Computed values

At the DFT-PBEsol level, Ba4TeSeH4 [Cmmm, #65] shows an energy of formation of -1.1 eV/atom. According to DFT (LDA), HfMnF6 [R-3, #148] (remark: doubtful: it includes the strain energy of another functional's geometry) has an energy of formation of -3.4 eV/atom. At the WC level, La2RhAu [R3m] shows an energy of formation of -0.6 eV/atom. According to PET-OMat-S (machine-learned potential), In3ZnBa [I4mm, #107] has an energy of formation of -0.4 eV/atom. According to SevenNet-l3i5 (machine-learned potential), In3GaAs4 [P-3m1, #164] has an energy of formation of 0.0 eV/atom. At the OFR2 level, HfWSi [Ima2] shows an energy of formation of -0.4 eV/atom. At the BLYP level, Ti8CN [Fm-3m, #225] shows an energy of formation of -0.5 eV/atom. At the DFT-PBEsol level, Pt2CdMgO6 [R3, #146] shows an energy of formation of -1.1 eV/atom. According to SG4, PdNbTa [P4/nmm, #129] has an energy of formation of -0.3 eV/atom. At the AM05 level, diyttrium carbide [P63/mmc, #194] (remark: doubtful: it includes the strain energy of another functional's geometry) shows an energy of formation of -0.3 eV/atom. At the DFT (r2SCAN) level, InBiTe2 [R3m] shows an energy of formation of -0.3 eV/atom. At the LAK level, AlIn4Sb5 [R3m, #160] (remark: doubtful: it includes the strain energy of another functional's geometry) shows an energy of formation of -0.3 eV/atom. At the DFT (r2SCAN) level, AgYSr2S4 [P2/m, #10] shows an energy of formation of -2.0 eV/atom. According to rev-vdW-DF2, GaBNAs [P-6m2, #187] has an energy of formation of 0.1 eV/atom. According to MACE-MPA-0 (machine-learned potential), BaSrPb2O6 [I-42m] has an energy of formation of -1.9 eV/atom. At the DFT (r2SCAN) level, Rh2Mg2P [P4/mbm, #127] shows an energy of formation of -0.7 eV/atom. According to MACE-MPA-0 (machine-learned potential), orthorhombic lanthanum lutetium oxide has an energy of formation of -3.7 eV/atom. At the DFT-PBEsol level, Hg3Cd2SSe4 [R3m, #160] shows an energy of formation of -0.4 eV/atom. According to DFT (LDA), Cu3AsSe2S2 [Cmm2, #35] has an energy of formation of -0.2 eV/atom. According to DFT-PBEsol, Al2CuIrW2 [F222, #22] has an energy of formation of -0.1 eV/atom. According to DFT (r2SCAN), NiCr4AgS8 [F-43m, #216] (remark: doubtful) has an energy of formation of -0.9 eV/atom. At the r2SCAN+D3(BJ) level, VZrN2 [Pmma, #51] shows an energy of formation of -1.5 eV/atom. At the DFT (r2SCAN) level, Na2RbP [Fm-3m, #225] shows an energy of formation of -0.4 eV/atom. At the hybrid DFT (HSE06) level, Zn2Be [I4/mmm, #139] shows an energy of formation of 0.2 eV/atom. At the optB88-vdW level, LuScV2O8 [I-4] (remark: doubtful: it includes the strain energy of another functional's geometry) shows an energy of formation of -3.2 eV/atom. According to hybrid DFT (HSE06), Ta2ZrHfSi2 [Cm, #8] has an energy of formation of -0.7 eV/atom. At the PET-OMAD-S+D3(BJ) (machine-learned potential) level, Al2Ga3InAs6 [Pmm2, #25] shows an energy of formation of -0.3 eV/atom. According to r2SCAN+SOC, InBaSr2 [P4mm, #99] has an energy of formation of -0.3 eV/atom. At the DFT (r2SCAN) level, ThSrBr6 [R-3, #148] shows an energy of formation of -2.3 eV/atom. According to DFT (LDA), TaZr3C4 [Pm-3m] (remark: doubtful: it includes the strain energy of another functional's geometry) has an energy of formation of -0.9 eV/atom. At the DFT (LDA) level, PdBaO3 [P63mc, #186] shows an energy of formation of -1.8 eV/atom. According to r2SCAN+rVV10, CdKCsO2 [C2/m, #12] has an energy of formation of -1.3 eV/atom.